First-principles data

At the DFT (r2SCAN) level, Y2Rh2Sn (space group C2/c) shows a L* (CIELAB colour) of 76, a color coordinate a* of 0.00, a CIE b* of 2 and a C* (CIELAB color) of 2.
According to DFT (r2SCAN), AuZn3 (space group Pmmn, no. 59) has a Drude plasma frequency of 7.97 eV, a square root of the mean-square Fermi velocity of 12.8 ×10⁵ m/s, a λ × ρ0 of 10.4 ×10⁻¹⁶ Ω m², a minimum plasma energy ħω_p of 7.47 eV, a maximum plasma frequency of 8.53 eV and a ρλ product along the best axis of 9.76 ×10⁻¹⁶ Ω m².
At the r2SCAN+rVV10 level, YB (space group Cmcm, no. 63) shows a 4d-projected electron count per Y site in the occupied bands of 2.0, an Y 4d-band center vs. EF (occupied states) of -1.85 eV, a 2p-projected electron count per B site in the occupied bands of 2.5 and a B 2p-band center vs. EF (occupied states) of -3.39 eV.
According to DFT (r2SCAN), Ni2VAl (space group P4/mmm, no. 123) has a V/N of 12 Å^3/atom.
At the hybrid DFT (HSE06) level, Na4HgI4 (space group I4/m, no. 87) shows a computed lowest direct bandgap of 4.58 eV, a computed band gap with SOC of 4.21 eV and a computed direct gap Eg,dir with spin-orbit coupling included of 4.21 eV.
According to r2SCAN+rVV10, CsHgCl3 (space group P3_2, no. 145) has a DOS effective mass md* of the conduction band of 0.46 m_e, a CB effective density of states at 300 K of 7.9e+18 cm⁻³, an energy difference between the first and second conduction bands of 1.56 eV, an effective mass of a hole (m*h) of 1.4 m_e, a hole DOS effective mass of 3.2 m_e and a 300 K effective density of valence-band states NV of 1.5e+20 cm⁻³.
According to DFT (r2SCAN), AgMg3S4 (space group Pm-3m) has an unscreened free-carrier plasma energy ħω_p of 3.45 eV, a lowest volume plasmon energy Ep of 1.48 eV, a width of the transparency window above the plasmon of 0.00 eV, a solar absorptance at zero transmittance of 66 %, a light transmittance τv of a 10 nm layer of 85 % and an average interband ε₂ between 800 and 2500 nm of 4.6.
According to r2SCAN+rVV10, C7H4BrF2NO (space group P2_12_12_1, no. 19) has a me* of 7.20 m_e.
According to r2SCAN + SOC, silver tetrathioarsenate (space group Pmn2_1, no. 31) has a VB spin splitting of 8 meV, a valence-band spin-splitting constant of 0.18 eV Å and an energy separation of the spin-split conduction bands of 0.00 meV.
At the DFT (r2SCAN) level, hurlbutite (CaBe2(PO4)2) shows a me* of 0.56 m_e.
According to r2SCAN+rVV10, Ta2Se3 (space group C2/m, no. 12) has a 11 component of the elastic stiffness tensor in Voigt notation of 44.5 GPa, a 12 component of the elastic stiffness tensor in Voigt notation of 10.1 GPa, a 13 component of the elastic stiffness tensor in Voigt notation of 12.3 GPa, a 22 component of the elastic stiffness tensor in Voigt notation of 216 GPa, a 23 component of the elastic stiffness tensor in Voigt notation of 34.0 GPa and a 33 component of the elastic stiffness tensor in Voigt notation of 236 GPa.
At the DFT (r2SCAN) level, InSn2 (space group C2/m, no. 12) shows a computed band gap with SOC of 0.00 eV.